Calculations on hafnium-site lanthanum adjacent to hafnium-site yttrium in zircon-type hafnium(IV) silicate (lowest-energy configuration for each charge state) with HSEsol (remark: the supercell may bias an open shell's anisotropy; not checked against measurements) yield a dΔE_f/dε for (001) in-plane biaxial strain (positive in tension), q = -1, ε_F = 0 at the VBM of -479 meV/%, a rate of change of the formation energy with uniaxial-stress tensile strain along [100], q = -1, Fermi energy at the valence band edge, lowest value over orientations of -246 meV/% and a max. dE_f/dε over orientations (uniaxial stress ∥ [100], tensile ε > 0, q = -1, E_F = E_VBM) of -206 meV/%.

With r2SCAN, we obtain for germanium-site chromium in argutite (germanium(IV) oxide) (lowest-energy configuration for each charge state) (remark: the supercell may bias an open shell's anisotropy; not checked against measurements) a formation energy sensitivity to equibiaxial tensile strain in the (001) plane for the defect with charge 0, ∂E_form/∂ε of 13 meV/% and a strain derivative of the defect formation energy under uniaxial tension along [100], charge state 0 of 3 meV/%.

Calculations on zirconium-site lanthanum adjacent to hydrogen at an interstitial site in zirconium(IV) silicate (ZrSiO4) (I41/amd) (lowest-energy configuration for each charge state) with DD-r²SCAN (remark: the supercell may bias an open shell's anisotropy; not checked against measurements) yield a dΔE_f/dε for (001) in-plane biaxial strain (positive in tension), q = +2, ε_F = 0 at the VBM of -286 meV/%, a rate of change of the formation energy with uniaxial-stress tensile strain along [100], q = +2, Fermi energy at the valence band edge, lowest value over orientations of -152 meV/% and a max. dE_f/dε over orientations (uniaxial stress ∥ [100], tensile ε > 0, q = +2, E_F = E_VBM) of -120 meV/%.

With HSE06, we obtain for hafnium-site niobium adjacent to hafnium-site tin in monoclinic hafnium(IV) oxide (P21/c) (lowest-energy configuration for each charge state) (remark: the supercell may bias an open shell's anisotropy; not checked against measurements) a dΔE_f/dε for (001) in-plane biaxial strain (positive in tension), q = -2, ε_F = 0 at the VBM of -273 meV/% and a first derivative of the defect formation energy with respect to tensile strain, [100] uniaxial stress, q = -2, Fermi level pinned at the top of the valence band of -163 meV/%.

With HSE06, we obtain for C on O's site next to Ga on In's site in bixbyite In2O3 (Ia-3) (in its lowest form at each charge) (remark: the supercell may bias an open shell's anisotropy; not checked against measurements) a minimum dE_f/dε over defect orientations for biaxial tensile strain in the (001) plane, q = +3, E_F at the VBM of -247 meV/%, a maximum dE_f/dε over defect orientations for biaxial tensile strain in the (001) plane, q = +3, E_F at the VBM of -34 meV/%, a rate of change of the formation energy with uniaxial-stress tensile strain along [110], q = +3, Fermi energy at the valence band edge, lowest value over orientations of -115 meV/% and a max. dE_f/dε over orientations (uniaxial stress ∥ [110], tensile ε > 0, q = +3, E_F = E_VBM) of 25 meV/%.

Calculations on oxygen-site carbon adjacent to silicon-site gallium in alpha-quartz silicon(IV) oxide (lowest-energy configuration for each charge state) with r2SCAN (remark: the supercell may bias an open shell's anisotropy; not checked against measurements) yield a dΔE_f/dε for (001) in-plane biaxial strain (positive in tension), q = -1, ε_F = 0 at the VBM of -93 meV/%, a rate of change of the formation energy with uniaxial-stress tensile strain along [100], q = -1, Fermi energy at the valence band edge, lowest value over orientations of -79 meV/% and a max. dE_f/dε over orientations (uniaxial stress ∥ [100], tensile ε > 0, q = -1, E_F = E_VBM) of -4 meV/%.

Calculations on tin-site aluminum adjacent to tin-site aluminum in rutile tin(IV) oxide (lowest-energy configuration for each charge state) with HSEsol (remark: the supercell may bias an open shell's anisotropy; not checked against measurements) yield a dΔE_f/dε for (001) in-plane biaxial strain (positive in tension), q = -1, ε_F = 0 at the VBM of 155 meV/% and a first derivative of the defect formation energy with respect to tensile strain, [100] uniaxial stress, q = -1, Fermi level pinned at the top of the valence band of 31 meV/%.

Calculations on hafnium-site scandium adjacent to hafnium-site tungsten in ordered Hf0.5Zr0.5O2 (Pc) (alloy with ordered site occupancies, energetically preferred defect structure taken separately for each charge) with DD-r²SCAN (remark: the supercell may bias an open shell's anisotropy; not checked against measurements) yield a dΔE_f/dε for (001) in-plane biaxial strain (positive in tension), q = -1, ε_F = 0 at the VBM of 42 meV/% and a first derivative of the defect formation energy with respect to tensile strain, [100] uniaxial stress, q = -1, Fermi level pinned at the top of the valence band of 44 meV/%.